Calculated properties

Formula & Case & Functional & Remark & Result \\
\hline
perovskite-phase BaZrO3 with Ta occupying 1 of the Zr sites and N occupying 1 of the O sites in 8 formula units & most stable configuration found, fully relaxed, P4 symmetry, pseudocubic a ≤ b ≤ c, clamped single-domain values at 0 K & LDA & the same calculation in r2SCAN+rVV10 missed its lab check & orientationally averaged static dielectric constant 53.0; εa(0) 55.6; zero-frequency dielectric constant for E ∥ b 55.6; c-axis static dielectric constant 47.9 \\
P21/c ZrO2 with 6.25% of the cations replaced by Na, charge-balanced by O vacancies at 4.69% site concentration & fully relaxed Zr30Na2O61 supercell, one special quasi-random structure & HSE06 & - & mean static k value at fixed strain 18.7; smallest principal component of the clamped static dielectric tensor 16.3; second-largest principal static permittivity at constant strain 19.5; largest eigenvalue of the static dielectric tensor at fixed strain 20.2 \\
rutile TiO2 with 1 Lu for Ti and 1 interstitial H in 16 formula units & lowest arrangement found, stress-free, space group P1, the ideal rutile cell's axes a ≤ b, single domain at 0 K and fixed strain & r²SCAN+rVV10 with PBEsol's Born charges and ε∞ & this method missed its lab check; the rutile cell can't hold a distortion that may lower it; the cell is polar, so this may be a frozen ferroelectric's response; undoped rutile TiO2 comes out much too soft & orientationally averaged static dielectric constant 218; εa(0) 156; zero-frequency dielectric constant for E ∥ b 186; c-axis static dielectric constant 312 \\
perovskite BaZrO3 with 2 Ta for Zr and 1 Ba vacancy in 8 formula units & lowest arrangement found, stress-free, space group R-3m, pseudocubic axes a ≤ b ≤ c, single domain at 0 K and fixed strain & LDA & the same calculation in r2SCAN+rVV10 missed its lab check & orientationally averaged static dielectric constant 57.9; εa(0) 57.9; zero-frequency dielectric constant for E ∥ b 57.9; c-axis static dielectric constant 57.9 \\
Ca-W co-doped m-HfO2 (P21/c), 6.25 cat% Ca and 6.25 cat% W & fully relaxed Hf28Ca2W2O64 supercell, one special quasi-random structure & HSE06 & - & mean static k value at fixed strain 18.6; smallest principal component of the clamped static dielectric tensor 15.2; second-largest principal static permittivity at constant strain 19.5; largest eigenvalue of the static dielectric tensor at fixed strain 21.0 \\
Gd/F co-substituted tetragonal HfO2 of space group P42/nmc, with Gd on 12.5% of cation sites and F on 6.25% of anion sites & fully relaxed Hf28Gd4O60F4 supercell, one special quasi-random structure & r²SCAN & the same calculation in r2SCAN+rVV10 missed its lab check; the tetragonal cell is distorted, and is tetragonal only on average & mean static k value at fixed strain 35.4; smallest principal component of the clamped static dielectric tensor 20.4; second-largest principal static permittivity at constant strain 35.3; largest eigenvalue of the static dielectric tensor at fixed strain 50.6 \\
perovskite BaZrO3 with 2 Gd for Ba and 1 Ba vacancy in 8 formula units & lowest arrangement found, stress-free, space group Pmm2, pseudocubic axes a ≤ b ≤ c, single domain at 0 K and fixed strain & PBEsol & the same calculation in r2SCAN+rVV10 missed its lab check; the cell is polar, so this may be a frozen ferroelectric's response & orientationally averaged static dielectric constant 32.5; εa(0) 30.8; zero-frequency dielectric constant for E ∥ b 31.8; c-axis static dielectric constant 35.0 \\
tetragonal HfO2:Y,W (P42/nmc, 6.25% Y and 3.12% W relative to all cations) & fully relaxed Hf29Y2WO64 supercell, one special quasi-random structure & r²SCAN & the same calculation in r2SCAN+rVV10 missed its lab check; the tetragonal cell is distorted, and is tetragonal only on average; functionals disagree widely & mean static k value at fixed strain 56.5; smallest principal component of the clamped static dielectric tensor 20.1; second-largest principal static permittivity at constant strain 55.4; largest eigenvalue of the static dielectric tensor at fixed strain 94.1 \\
Zn/Sb co-substituted anatase TiO2 with 2 Zn and 4 Sb on the Ti sublattice per 12 f.u. & lowest arrangement found, stress-free, space group Cc, the ideal anatase cell's axes a ≤ b, single domain at 0 K and fixed strain & LDA & the same calculation in r2SCAN+rVV10 missed its lab check & orientationally averaged static dielectric constant 21.2; εa(0) 19.6; zero-frequency dielectric constant for E ∥ b 28.9; c-axis static dielectric constant 15.1 \\
tetragonal Hf0.5Zr0.5O2:Sr,Nb (P42/nmc, 6.25% Sr and 12.5% Nb relative to all cations) & fully relaxed Hf13Zr13Nb4Sr2O64 supercell, one special quasi-random structure & PBEsol & the same calculation in r2SCAN+rVV10 missed its lab check; the tetragonal cell is distorted, and is tetragonal only on average & mean static k value at fixed strain 35.2; smallest principal component of the clamped static dielectric tensor 20.2; second-largest principal static permittivity at constant strain 38.2; largest eigenvalue of the static dielectric tensor at fixed strain 47.3 \\
monoclinic (P21/c) HfO2 with Lu on 6.25% of the cation sites and compensating vacancies on 1.56% of the O sites & clamped to the polar phase's (111) plane at +2% biaxial strain, in its own lowest orientation, one quasi-random Hf30Lu2O63 cell & r²SCAN & not checked against measurements & mean static k value at fixed strain 18.3; static εzz at fixed strain, z along the film normal, the long axis at about 55° and the twofold axis at about 55° to z, and z within the obtuse angle 18.9; mean electronic dielectric constant 4.62; smallest principal component of the clamped static dielectric tensor 15.3; second-largest principal static permittivity at constant strain 19.2; largest eigenvalue of the static dielectric tensor at fixed strain 20.4 \\
polar orthorhombic (Pca21) Hf0.5Zr0.5O2 with Y on 12.5% of the cation sites and F on 6.25% of the anion sites & stress-free, one quasi-random Hf14Zr14Y4O60F4 cell & PBEsol & - & mean static k value at fixed strain 23.1; static dielectric constant along the long a axis at fixed strain 20.2; static dielectric constant along b at fixed strain 24.3; εcc(0) at fixed strain, c being the polar axis 24.8 \\
Ho-doped, O-deficient tetragonal HfO2 (P42/nmc) with Ho on 6.25% of cation sites and compensating vacancies on 1.56% of O sites & fully relaxed Hf30Ho2O63 supercell, one special quasi-random structure & PBEsol & the same calculation in r2SCAN+rVV10 missed its lab check; linear only in small fields; functionals disagree widely & mean static k value at fixed strain 60.3; smallest principal component of the clamped static dielectric tensor 21.3; second-largest principal static permittivity at constant strain 78.2; largest eigenvalue of the static dielectric tensor at fixed strain 81.4 \\
monoclinic (P21/c) HfO2 with Y on 6.25% of the cation sites and H on 3.12% of the anion sites & stress-free, one quasi-random Hf30Y2O62H2 cell & r²SCAN+rVV10 & - & mean static k value at fixed strain 16.9; smallest principal component of the clamped static dielectric tensor 14.1; second-largest principal static permittivity at constant strain 17.6; largest eigenvalue of the static dielectric tensor at fixed strain 19.0 \\
HfO2 (orthorhombic, Pca21, polar) with 6.25% of the anions replaced by Se & relaxed lattice, Hf32O60Se4 simulation cell & HSE06 & - & mean static k value at fixed strain 24.0; static dielectric constant along the long a axis at fixed strain 23.0; static dielectric constant along b at fixed strain 23.9; εcc(0) at fixed strain, c being the polar axis 25.2 \\
polar orthorhombic (Pca21) Hf0.5Zr0.5O2 with C on 1.56% of the anion sites and compensating vacancies on 1.56% of the O sites & stress-free, one quasi-random Hf16Zr16CO62 cell & r²SCAN & - & mean static k value at fixed strain 25.4; static dielectric constant along the long a axis at fixed strain 20.6; static dielectric constant along b at fixed strain 27.7; εcc(0) at fixed strain, c being the polar axis 27.9 \\
Na-doped, O-deficient tetragonal Hf0.5Zr0.5O2 (P42/nmc) with Na on 6.25% of cation sites and compensating vacancies on 4.69% of O sites & fully relaxed Hf15Zr15Na2O61 supercell, one special quasi-random structure & r²SCAN+rVV10 & this method missed its lab check; the tetragonal cell is distorted, and is tetragonal only on average; linear only in small fields & mean static k value at fixed strain 32.1; smallest principal component of the clamped static dielectric tensor 28.0; second-largest principal static permittivity at constant strain 28.5; largest eigenvalue of the static dielectric tensor at fixed strain 39.9 \\
rock-salt CaO with 8 Be for Ca in 16 formula units & one quasi-random cell, stress-free, space group P1, pseudocubic axes a ≤ b ≤ c, single domain at 0 K and fixed strain & LDA & the same calculation in r2SCAN+rVV10 missed its lab check; the rock-salt cell is probably only metastable; the rock-salt cell is partly reconstructed & orientationally averaged static dielectric constant 10.1; εa(0) 8.81; zero-frequency dielectric constant for E ∥ b 9.71; c-axis static dielectric constant 11.7 \\
Mg-W co-doped m-HfO2 (P21/c), 6.25 cat% Mg and 6.25 cat% W & fully relaxed Hf28Mg2W2O64 supercell, one special quasi-random structure & LDA & - & mean static k value at fixed strain 18.5; smallest principal component of the clamped static dielectric tensor 15.0; second-largest principal static permittivity at constant strain 19.3; largest eigenvalue of the static dielectric tensor at fixed strain 21.0 \\
antimony-doped TiO2 (anatase) with titanium vacancies (Ti sites per 16 f.u.: 4 substituted, 1 empty) & lowest-energy arrangement identified, zero stress, space group P1, ideal anatase setting with a ≤ b, monodomain, clamped (constant-strain) response at 0 K & PBEsol & the same calculation in r2SCAN+rVV10 missed its lab check & orientationally averaged static dielectric constant 30.9; εa(0) 32.1; zero-frequency dielectric constant for E ∥ b 42.1; c-axis static dielectric constant 18.7 \\
monoclinic (P21/c) ZrO2 with Zn on 3.12% of the cation sites and compensating vacancies on 1.56% of the O sites & clamped to the polar phase's (001) plane at +2% biaxial strain, in its own lowest orientation, one quasi-random Zr31ZnO63 cell & r²SCAN & not checked against measurements & mean static k value at fixed strain 19.9; clamped out-of-plane static permittivity, with the long and twofold axes both in the film plane 22.2; mean electronic dielectric constant 4.79; smallest principal component of the clamped static dielectric tensor 16.9; second-largest principal static permittivity at constant strain 20.5; largest eigenvalue of the static dielectric tensor at fixed strain 22.3 \\
Ge-substituted Hf0.75Zr0.25O2 with the tetragonal P42/nmc structure and an Ge cation fraction of 3.12% & fully relaxed Hf23Zr8GeO64 supercell, one special quasi-random structure & r²SCAN+rVV10 & this method missed its lab check; functionals disagree widely & mean static k value at fixed strain 60.4; smallest principal component of the clamped static dielectric tensor 18.0; second-largest principal static permittivity at constant strain 79.0; largest eigenvalue of the static dielectric tensor at fixed strain 84.1 \\
monoclinic (P21/c) Hf0.75Zr0.25O2 with Si on 6.25% of the cation sites & stress-free, one quasi-random Hf23Zr7Si2O64 cell & LDA & - & mean static k value at fixed strain 17.7; smallest principal component of the clamped static dielectric tensor 15.4; second-largest principal static permittivity at constant strain 18.0; largest eigenvalue of the static dielectric tensor at fixed strain 19.9 \\
monoclinic (P21/c) Hf0.5Zr0.5O2 with Sc on 6.25% of cation sites and Cl on 3.12% of anion sites & fully relaxed Hf15Zr15Sc2O62Cl2 supercell, one special quasi-random structure & HSE06 & - & mean static k value at fixed strain 18.7; smallest principal component of the clamped static dielectric tensor 15.9; second-largest principal static permittivity at constant strain 19.6; largest eigenvalue of the static dielectric tensor at fixed strain 20.7 \\
polar orthorhombic (space group No. 29) HfO2 with Mg on 3.12% of cation sites, compensating V_O on 1.56% and uncompensated V_O on 3.12% of O sites & fully relaxed Hf31MgO61 supercell, one special quasi-random structure & LDA & not checked against measurements & mean static k value at fixed strain 21.3; mean electronic dielectric constant 5.49; static dielectric constant along the long a axis at fixed strain 19.0; static dielectric constant along b at fixed strain 22.9; εcc(0) at fixed strain, c being the polar axis 22.0 \\
(La, Al) co-doped Ruddlesden-Popper Sr5Ti4O13 (1 La on Sr sites and 1 Al on Ti sites per 2 formula units) & lowest-energy arrangement found, stress-free, space group P1, axes of the ideal Ruddlesden-Popper cell with a ≤ b, single domain at 0 K, clamped strain & PBEsol & the same calculation in r2SCAN+rVV10 missed its lab check; functionals disagree on whether it's polar; the cell is polar, so this may be a frozen ferroelectric's response & orientationally averaged static dielectric constant 143; εa(0) 165; zero-frequency dielectric constant for E ∥ b 228; c-axis static dielectric constant 36.8 \\
Ge,Ce-codoped polar orthorhombic Hf0.5Zr0.5O2 (Pca2₁) with 6.25% Ge and 6.25% Ce on the cation sites & fully relaxed Hf14Zr14Ge2Ce2O64 supercell, one special quasi-random structure & HSE06 & - & mean static k value at fixed strain 26.4; static dielectric constant along the long a axis at fixed strain 20.6; static dielectric constant along b at fixed strain 29.2; εcc(0) at fixed strain, c being the polar axis 29.4 \\
perovskite-phase BaTiO3 with Na occupying 2 of the Ba sites and Ta occupying 2 of the Ti sites in 8 formula units & one special quasirandom structure, relaxed to σ = 0, space group Cm, pseudocubic a ≤ b ≤ c, single-domain, T = 0 K, constant strain & PBEsol & the same calculation in r2SCAN+rVV10 missed its lab check; the cell is polar, so this may be a frozen ferroelectric's response & orientationally averaged static dielectric constant 71.1; εa(0) 85.3; zero-frequency dielectric constant for E ∥ b 85.3; c-axis static dielectric constant 42.8 \\
tetragonal ZrO2:Ga,V (P42/nmc, 3.12% Ga and 3.12% V relative to all cations) & fully relaxed Zr30GaVO64 supercell, one special quasi-random structure & r²SCAN+rVV10 & this method missed its lab check & mean static k value at fixed strain 42.5; smallest principal component of the clamped static dielectric tensor 19.7; second-largest principal static permittivity at constant strain 53.0; largest eigenvalue of the static dielectric tensor at fixed strain 54.7 \\
Al-doped, O-deficient tetragonal Hf0.25Zr0.75O2 (P42/nmc) with Al on 12.5% of cation sites and compensating vacancies on 3.12% of O sites & fully relaxed Zr21Hf7Al4O62 supercell, one special quasi-random structure & HSE06 & the same calculation in r2SCAN+rVV10 missed its lab check; the tetragonal cell is distorted, and is tetragonal only on average & mean static k value at fixed strain 26.2; smallest principal component of the clamped static dielectric tensor 21.2; second-largest principal static permittivity at constant strain 27.3; largest eigenvalue of the static dielectric tensor at fixed strain 30.0 \\
anatase TiO2 with 1 B for Ti and 1 interstitial H in 16 formula units & lowest arrangement found, stress-free, space group P1, the ideal anatase cell's axes a ≤ b, single domain at 0 K and fixed strain & r²SCAN+rVV10 with PBEsol's Born charges and ε∞ & this method missed its lab check & orientationally averaged static dielectric constant 43.1; εa(0) 53.3; zero-frequency dielectric constant for E ∥ b 51.0; c-axis static dielectric constant 25.0 \\
polar orthorhombic (Pca21) Hf0.75Zr0.25O2 with Gd on 6.25% of the cation sites and compensating vacancies on 1.56% of the O sites & fully relaxed Hf23Zr7Gd2O63 supercell, one special quasi-random structure & r²SCAN+rVV10 & - & mean static k value at fixed strain 22.0; static dielectric constant along the long a axis at fixed strain 19.3; static dielectric constant along b at fixed strain 23.3; εcc(0) at fixed strain, c being the polar axis 23.5 \\